Simulation summary

Q: What does r2SCAN meta-GGA give for Li2Pb3PaS6 in C2/m?
A: The magnetisation is 0.040 T.

Q: What does r2SCAN+rVV10 give for CsCaNpCl6 in P-31c?
A: The magnetisation is 0.14 T.

Task: estimate the r2SCAN meta-GGA result for Mn6AlSi in P4/mmm.
Answer: magnetisation 0.35 T and spin polarisation at Fermi level -77 %

Task: estimate the r2SCAN meta-GGA result for CsIrV2O8 in P-3.
Answer: magnetisation 0.11 T and spin polarisation at Fermi level -100 %